1. Se₃Cl₂ (P2₁/c), ε_[100] = +1.2%, uniaxial: DFT-LDA energy relative to the unstrained cell 0.207 meV/atom, uniaxial stress, positive in tension 0.320 GPa
2. ordered AlP₀.₂As₀.₆Sb₀.₂ (Imm2), under biaxial strain of +1.2% in the (001) plane: PET-OMat-S (machine-learned potential) energy relative to the unstrained cell 2.156 meV/atom, mean in-plane stress, positive in tension 1.171 GPa
3. Ti₂CN (R3̄m), ε_[0001] = -1.6%, uniaxial: PET-MAD-S 1.6 (machine-learned potential) energy relative to the unstrained cell 2.940 meV/atom, uniaxial stress, positive in tension -5.877 GPa
4. rock salt silver chloride (Fm3̄m), +3% [001]/[110] shear strain: MACE-MPA-0 (machine-learned potential) energy relative to the unstrained cell 0.374 meV/atom, shear stress 0.180 GPa
5. RhTe2 (Pnnm), +1% uniaxial strain along [010], other dimensions held: PET-OMat-S (machine-learned potential) energy relative to the unstrained cell 1.117 meV/atom, uniaxial stress, positive in tension 1.433 GPa
6. RhCo₃ (Pmm2), ε_[001] = +3%, uniaxial: MACE-MPA-0 (machine-learned potential) energy relative to the unstrained cell 7.863 meV/atom, uniaxial stress, positive in tension 6.869 GPa
7. K₃GaSe₃ (P2₁/c), under biaxial strain of -1.5% in the (010) plane: MACE-MPA-0+D3(BJ) (machine-learned potential) energy relative to the unstrained cell 2.066 meV/atom, mean in-plane stress, positive in tension -0.750 GPa
8. ordered Cd₀.₅Hg₀.₅Se (P3m1), ε_[11̄00] = +1.2%, uniaxial: PET-OMAD-S (machine-learned potential) energy relative to the unstrained cell 0.506 meV/atom, uniaxial stress, positive in tension 0.474 GPa
9. ordered W₀.₇₅Mo₀.₂₅S₂ (P6̄m2), +0.75% [11̄00]/[0001] shear strain: SevenNet-0+D3(BJ) (machine-learned potential) energy relative to the unstrained cell 0.047 meV/atom, shear stress 0.117 GPa
10. Ta2Nb3TiC6 (Pm), -3.6% uniaxial strain along [010], other dimensions held: PET-OMat-S (machine-learned potential) energy relative to the unstrained cell 24.67 meV/atom, uniaxial stress, positive in tension -20.58 GPa
11. ordered Mg₀.₂₅Zn₀.₇₅O (P3m1), [0001] axis strained by +4.5%, remaining dimensions unchanged: DFT-LDA energy relative to the unstrained cell 15.40 meV/atom, uniaxial stress, positive in tension 9.423 GPa
12. platinum diselenide, ultrathin sheet, -1.5% in-plane biaxial strain: GGA-PBE energy relative to the unstrained cell 5.118 meV/atom, mean in-plane stress, positive in tension -1.358 N/m
13. PtPdSe₂S₂, ultrathin sheet, ε = +1.5% along the shortest lattice translation, zero transverse strain: GGA-PBE energy relative to the unstrained cell 1.713 meV/atom, uniaxial stress, positive in tension 0.788 N/m
14. β-gallium(II) sulfide, [11̄00] axis strained by +1.5%, remaining dimensions unchanged: PBE+D3(BJ) energy relative to the unstrained cell 1.405 meV/atom, uniaxial stress, positive in tension 1.618 GPa
15. BiSbSe2Te, sheet, +1.5% biaxial strain in its plane: PET-OMat-S+D3(BJ) (machine-learned potential) energy relative to the unstrained cell 2.759 meV/atom, mean in-plane stress, positive in tension 0.985 N/m
16. ordered Al₁.₅Ga₀.₅S₃ (R3), [0001] axis strained by +2.25%, remaining dimensions unchanged: WC energy relative to the unstrained cell 4.656 meV/atom, uniaxial stress, positive in tension 3.697 GPa